Calculated properties

Crystal & Space group & Case & Theory & Surface energy [J/m2] \\
\hline
KLaTi2O6 & I-42m & (100) surface, 5.5 Å film & PBE & 0.61 \\
Pt$_2$CuZn(110) surface & Fm$\bar{3}$m & 4.2 Å thick layer & MACE-MPA-0 (machine-learned potential) & 1.27 \\